ωB97M-V/SMD//B3LYP-D4 with 12 explicit outer waters plus a DLPNO-CCSD(T) correction found without them gives the reaction [ZrCl(OH)3(H2O)2](aq) ⇌ [ZrCl(OH)4(H2O)]⁻(aq) + H⁺(aq) (remark: the same calculation in ωB97M-V/SMD missed its lab check; the method's mean absolute error on like measurements is 1.9 log units; a species may have a lower form) a pKa at 25 °C of 6.9.
ωB97M-V/SMD//B3LYP-D4 with no outer waters and a literature proton hydration energy predicts that H⁺ release on reaction of aqueous [GeF2(OH)3]⁻ with H2O to form [GeF2(OH)4]²⁻ (remark: this method missed its lab check; the method's mean absolute error on like measurements is 4.1 log units) has a pKa at 25 °C of 16.5 and a standard Gibbs energy of reaction at 25 °C of 94.3 kJ/mol.
ωB97M-V/SMD//B3LYP-D4 with 12 explicit outer waters gives the reaction [MoF(OH)3(H2O)2](aq) ⇌ [MoF(OH)4(H2O)]⁻(aq) + H⁺(aq) (remark: this method missed its lab check; the method's mean absolute error on like measurements is 1.6 log units) a pKa at 25 °C of 6.1 and a standard Gibbs energy of reaction at 25 °C of 34.8 kJ/mol.
r²SCAN-D4/SMD//B3LYP-D4 with 12 explicit outer waters gives the reaction [Pd(OH)2(H2O)2](aq) ⇌ [Pd(OH)3(H2O)]⁻(aq) + H⁺(aq) (remark: the same calculation in ωB97M-V/SMD missed its lab check; the method's mean absolute error on like measurements is 2.6 log units) a pKa at 25 °C of 5.9.
r²SCAN-D4/SMD//B3LYP-D4 with no outer waters and a literature proton hydration energy predicts that the ionization of aqueous C6H8O7 to C6H7O7⁻ and H⁺ (ligand, in any protonation state: citrate) (remark: the same calculation in ωB97M-V/SMD missed its lab check; the method's mean absolute error on like measurements is 3.4 log units) has a pKa at 25 °C of 4.2.
r²SCAN-D4/SMD//B3LYP-D4 with 12 explicit outer waters gives the loss of H⁺ from [Mg(H2PO4)(H2O)5]⁺ to give [Mg(HPO4)(H2O)5] in water (ligand, in any protonation state: phosphate) (remark: the same calculation in ωB97M-V/SMD missed its lab check; the method's mean absolute error on like measurements is 2.6 log units) a pKa at 25 °C of 2.1.
r²SCAN-D4/SMD//B3LYP-D4 with no outer waters and a literature proton hydration energy predicts that the ionization equilibrium [SbCl(OH)2] + H2O ⇌ H⁺ + [SbCl(OH)3]⁻ in water (remark: the same calculation in ωB97M-V/SMD missed its lab check; the method's mean absolute error on like measurements is 4.0 log units) has a pKa at 25 °C of 5.2.
ωB97M-V/SMD//B3LYP-D4 with no outer waters and a literature proton hydration energy gives the aqueous equilibrium [Fe(H3SiO4)(H2O)5]²⁺ ⇌ [Fe(H3SiO4)(OH)(H2O)4]⁺ + H⁺ (ligand, in any protonation state: silicate) (remark: this method missed its lab check; the method's mean absolute error on like measurements is 4.1 log units) a pKa at 25 °C of -2.2 and a standard Gibbs energy of reaction at 25 °C of -12.4 kJ/mol.
ωB97M-V/SMD//B3LYP-D4 with no outer waters and a literature proton hydration energy predicts that the dissociation of aqueous [Bi(OH)(H2O)5]²⁺ into [Bi(OH)2(H2O)4]⁺ and H⁺ (remark: this method missed its lab check; the method's mean absolute error on like measurements is 4.1 log units) has a pKa at 25 °C of 0.5 and a standard Gibbs energy of reaction at 25 °C of 2.9 kJ/mol.
ωB97M-V/SMD//B3LYP-D4 with 12 explicit outer waters plus a DLPNO-CCSD(T) correction found without them gives the aqueous equilibrium [Si(C2O4)2(H2O)2] ⇌ [Si(C2O4)2(OH)(H2O)]⁻ + H⁺ (ligand, in any protonation state: oxalate) (remark: the same calculation in ωB97M-V/SMD missed its lab check; the method's mean absolute error on like measurements is 1.9 log units) a pKa at 25 °C of 3.0.
ωB97M-V/C-PCM//B3LYP-D4 with no outer waters and a literature proton hydration energy predicts that the aqueous equilibrium [Ru(C3H2O4)(H2O)4]⁺ ⇌ [Ru(C3H2O4)(OH)(H2O)3] + H⁺ (ligand, in any protonation state: malonate) (remark: the same calculation in ωB97M-V/SMD missed its lab check) has a pKa at 25 °C of -5.1.
r²SCAN-D4/SMD//B3LYP-D4 with no outer waters and a literature proton hydration energy gives the aqueous equilibrium [La(H2O)9]³⁺ ⇌ [La(OH)(H2O)7]²⁺ + H2O + H⁺ (remark: the same calculation in ωB97M-V/SMD missed its lab check; the method's mean absolute error on like measurements is 4.0 log units) a pKa at 25 °C of 11.4.